{"compound": "(100) gamma-CuTi surface", "system": "7.8 Å film", "method": "GGA-PBE", "average distance from each atom to its closest neighbor [Å]": 2.583, "slab thickness between the outermost nuclei [Å]": 6.162, "minimum atomic pair distance r_min [Å]": 2.535}
{"compound": "(110) NiPtFeMn surface", "space_group": "P4mm", "system": "5.7 Å film", "method": "GGA-PBEsol", "average distance from each atom to its closest neighbor [Å]": 2.472, "slab thickness between the outermost nuclei [Å]": 4.206, "minimum atomic pair distance r_min [Å]": 2.360}
{"compound": "(10-10) Ni3W2Si surface", "space_group": "P63/mmc", "system": "4.1 Å film", "method": "GGA-PBE", "average distance from each atom to its closest neighbor [Å]": 2.361, "slab thickness between the outermost nuclei [Å]": 2.665, "minimum atomic pair distance r_min [Å]": 2.310}
{"compound": "1T-PtSe2", "space_group": "P-3m1", "system": "2D sheet, 1 layer", "method": "rev-vdW-DF2", "average distance from each atom to its closest neighbor [Å]": 2.521, "distance between the outermost atomic planes [Å]": 2.657, "unit-cell edge length a [Å]": 3.711}